Task: estimate the HSE result for Na₃HoI₆ (No. 5) (remark: 4f levels left out).
Answer: calculated E_gap 4.34 eV

Task: estimate the r²SCAN result for CsSb₂F₇ (No. 15).
Answer: occupation n_2p per F atom 5.6 and occupied F 2p band center relative to the valence band maximum -3.17 eV

Q: What does r²SCAN give for Li₃TlRh₂O₆ (No. 12)?
A: The m* of holes at 2° from the a-axis is 2.7 m₀, the m*h,b is 3.1 m₀ and the hole mass 2° off the ab-plane normal is 9.9 m₀.

Task: estimate the r²SCAN result for Y₂Pd₄AlSn (No. 164).
Answer: unscreened Drude plasma energy 5.10 eV, minimum unscreened plasma energy over polarizations 3.50 eV, position of the lowest plasmon resonance 12.89 eV, LSPR quality factor −ε′/ε″ (λ = 633 nm) 0.98, αs (opaque sample) 38 % and luminous transmittance of a 10 nm thick film 56 %